DFT results

1. PbIBr (Pnma): DFT-PBE ΔHf -0.77 eV/atom
2. KNaFe2O4 (Pc): DFT-PBE ΔHf -1.50 eV/atom
3. Mg2(BH4)F3 (R-3): r²SCAN+rVV10 ΔHf -1.78 eV/atom
4. Lu7Ni3 (P63mc): DFT-PBE ΔHf -0.28 eV/atom
5. CdCr2SeS3 (Imm2): DFT-r2SCAN ΔHf -0.96 eV/atom
6. Hf3Cd (Pm-3n): DFT-r2SCAN ΔHf 0.03 eV/atom
7. Rh3CdPbS2 (R-3m): DFT-r2SCAN ΔHf -0.47 eV/atom
8. Si6BiAs3 (P-3m1): r²SCAN+rVV10 ΔHf 0.00 eV/atom